Within r2SCAN, Cl6 Cu2 In1 Tl1 (space group R-3) (remark: without LO-TO splitting) is found to have an ω_max(Γ) of 278 1/cm.
Ag2InF5 (space group Immm) was studied in PBEsol (remark: without LO-TO splitting), where its ω_max(Γ) equals 564 1/cm.
Lu2 Mn3 Ni1 Sn4 (space group C222) was studied in r2SCAN (remark: doubtful; without LO-TO splitting), where its ω_max(Γ) equals 244 1/cm.
Br4 Cl2 Rb2 Zr1 (space group C2/m) (+1% [010] uniaxial strain) was studied in PBEsol (remark: without LO-TO splitting), where its ω_max(Γ) equals 306 1/cm.
Within PET-OMAD-S (machine-learned potential), C2 Cd1 Ga1 V4 (space group P-6m2) (remark: without LO-TO splitting) is found to have an ω_max(Γ) of 714 1/cm.
Within PBEsol, CaMgSb (space group I4/mmm) (remark: without LO-TO splitting) is found to have an ω_max(Γ) of 245 1/cm.
Within PBEsol+D3(BJ)+SOC, Ba1 H1 Mg1 P1 (space group P63mc) ((0001) in-plane biaxial strain of -2%) (remark: without LO-TO splitting) is found to have an ω_max(Γ) of 1182 1/cm.
Within HSE06+D3(BJ), tantalum tetrafluoride (space group I4/mmm) ((001) in-plane biaxial strain of -2%) (remark: without LO-TO splitting) is found to have an ω_max(Γ) of 664 1/cm.
Within PBEsol, Al4 Pd5 Zn1 (space group P4/mmm) (remark: without LO-TO splitting) is found to have an ω_max(Γ) of 324 1/cm.
Within PBEsol, Pd1 Rb2 Se2 (space group Immm) (cell parameters taken from Cs2PdSe2) (remark: without LO-TO splitting) is found to have an ω_max(Γ) of 226 1/cm.
Within GFN1-xTB (tight binding), Ga3 In1 P3 Sb1 (space group R3m) ((0001) in-plane biaxial strain of +1%) (remark: without LO-TO splitting) is found to have an ω_max(Γ) of 351 1/cm.
Within r2SCAN, Ag2 Cl3 K1 (space group Immm) (remark: without LO-TO splitting) is found to have an ω_max(Γ) of 224 1/cm.
Within r2SCAN, Ag3 Na1 Te4 Zr1 (space group P-43m) (remark: without LO-TO splitting) is found to have an ω_max(Γ) of 232 1/cm.
HfSn2Se6 (space group R-3) was studied in r2SCAN+D3(BJ) (remark: without LO-TO splitting), where its ω_max(Γ) equals 240 1/cm.
Within PBEsol, La1 Nb2 Ru3 (space group P4/mmm) (remark: without LO-TO splitting) is found to have an ω_max(Γ) of 256 1/cm.
Within PET-OMAD-S (machine-learned potential), antifluorite Rh2As (remark: without LO-TO splitting) is found to have an ω_max(Γ) of 252 1/cm.